First-principles data

## amorphous ternary oxide containing gallium and zinc in a mole ratio of 2 to 1, O atom (bonded to 1 Ga and 3 Zn at 1.88 to 2.47 Å), no defects, quench #3
LAK on r²SCAN geometries results
remark: such values missed their lab check; a learned potential made the glass
¹⁷O quadrupole coupling C_Q (eQV_zz/h): 3.12 MHz

## amorphous ternary oxide containing indium and gallium in a mole ratio of 1 to 5, O atom (bonded to 1 In and 2 Ga; 3.45 Å from the defect) at an O vacancy holding one H (charge +1; as H on metal; the missing O was bonded to 1 In and 2 Ga; nearest metals Ga at 1.7 Å, In at 2.1 Å, Ga at 2.3 Å, Ga at 3.2 Å and Ga at 3.4 Å)
LAK on r²SCAN geometries results
remark: such values missed their lab check; a learned potential made the glass
¹⁷O quadrupole coupling C_Q (eQV_zz/h): 5.47 MHz

## a-In–Ga–Zn–O with cation ratio In:Ga:Zn = 2:1:3, O atom (bonded to 1 In and 3 Zn; to 2 In and 2 Zn without the defect; 3.73 Å from the defect) at an O vacancy holding one H (charge -1; as H on metal; the missing O was bonded to 3 In and 1 Zn; nearest metals In at 2.0 Å, In at 2.1 Å, Zn at 2.4 Å, Zn at 3.2 Å and Zn at 3.2 Å)
HSE06 on r²SCAN geometries results
remark: such values missed their lab check; a learned potential made the glass; it may ionize in a larger cell; metals trap two of the electrons, and in HSE06 such forms are almost never as stable as charge +1; includes a lasting rearrangement of the glass
¹⁷O quadrupole coupling C_Q (eQV_zz/h): -1.84 MHz

## amorphous In-Ga oxide (In:Ga = 3:1), O atom (bonded to 2 In and 2 Ga; 2.52 Å from the defect) at an O vacancy holding one H (charge +1; as H on metal; the missing O was bonded to 3 In and 1 Ga; nearest metals In at 2.1 Å, Ga at 2.2 Å, In at 2.2 Å, In at 2.5 Å and In at 3.4 Å)
HSE06 on r²SCAN geometries results
remark: such values missed their lab check; a learned potential made the glass
¹⁷O quadrupole coupling C_Q (eQV_zz/h): 1.87 MHz

## amorphous In-Ga-Zn oxide (In:Ga:Zn = 4:1:1), O atom (bonded to 1 In, 1 Ga and 1 Zn; 3.29 Å from the defect) at an O vacancy holding two H (charge +2; as one H on metal and a hydroxyl; the missing O was bonded to 3 In and 1 Zn; nearest metals In at 2.1 Å, In at 2.3 Å, Zn at 2.3 Å, In at 2.6 Å and Ga at 3.3 Å)
LAK on r²SCAN geometries results
remark: such values missed their lab check; a learned potential made the glass
¹⁷O quadrupole coupling C_Q (eQV_zz/h): 5.48 MHz

## amorphous In-Ga-Zn oxide (In:Ga:Zn = 2:3:1), O atom (bonded to 1 In and 2 Ga at 1.85 to 2.10 Å), defect-free, quenched sample 7
r²SCAN with semicore states results
remark: such values missed their lab check; a learned potential made the glass
¹⁷O quadrupole coupling C_Q (eQV_zz/h): 4.59 MHz

## amorphous In-Zn oxide (In:Zn = 5:1), O atom (bonded to 3 In and 1 Zn; 3.01 Å from the defect) at an O vacancy (charge +2; the missing O was bonded to 2 In and 1 Zn; nearest metals Zn at 2.3 Å, In at 2.5 Å, In at 2.9 Å, Zn at 3.2 Å and In at 3.2 Å)
DFT-r2SCAN results
remark: such values missed their lab check; a learned potential made the glass
¹⁷O quadrupole coupling C_Q (eQV_zz/h): 1.57 MHz
ηQ: 0.70

## a-In–Ga–Zn–O with cation ratio In:Ga:Zn = 3:2:1, O atom (bonded to 3 In and 1 Ga at 2.08 to 2.24 Å), no defects, quench #8
r²SCAN with semicore states results
remark: such values missed their lab check; a learned potential made the glass; the sign means little, as η is near 1
¹⁷O quadrupole coupling C_Q (eQV_zz/h): -2.40 MHz

## low-density amorphous InGaZnO4 (5.53 g/cm³), O atom (bonded to 1 In and 2 Ga; 3.33 Å from the defect) at an O vacancy with one H 2.7 Å away (charge -1; as H on metal; the missing O was bonded to 2 In and 1 Zn; the metals nearest to the vacant site are Zn at 1.7 Å, In at 1.7 Å, In at 2.3 Å, Zn at 3.2 Å and In at 3.3 Å)
LAK on r²SCAN geometries results
remark: such values missed their lab check; a learned potential made the glass; metals trap two of the electrons, and in HSE06 such forms are almost never as stable as charge +1
¹⁷O quadrupole coupling C_Q (eQV_zz/h): 5.11 MHz

## amorphous In-Ga oxide (In:Ga = 1:2), O atom (bonded to 2 In and 1 Ga at 1.99 to 2.14 Å), defect-free, quenched sample 3
LAK on r²SCAN geometries results
remark: such values missed their lab check; a learned potential made the glass
¹⁷O quadrupole coupling C_Q (eQV_zz/h): 5.75 MHz

## amorphous ternary oxide containing indium and zinc in a mole ratio of 2 to 1, O atom (bonded to 1 In and 3 Zn at 1.94 to 2.24 Å), no defects, quench #4
LAK on r²SCAN geometries results
remark: such values missed their lab check; a learned potential made the glass; the sign means little, as η is near 1
¹⁷O quadrupole coupling C_Q (eQV_zz/h): 2.15 MHz

## amorphous In-Ga oxide (In:Ga = 1:1), O atom (bonded to 1 In and 2 Ga; 3.27 Å from the defect) at an O vacancy with one H 2.1 Å away (charge -1; as H on metal; the missing O was bonded to 3 Ga; the metals nearest to the vacant site are Ga at 1.7 Å, In at 1.7 Å, Ga at 2.7 Å, Ga at 3.3 Å and Ga at 3.4 Å)
DFT-r2SCAN results
remark: such values missed their lab check; a learned potential made the glass; metals trap two of the electrons, and in HSE06 such forms are almost never as stable as charge +1; includes a lasting rearrangement of the glass
¹⁷O quadrupole coupling C_Q (eQV_zz/h): 4.86 MHz
ηQ: 0.53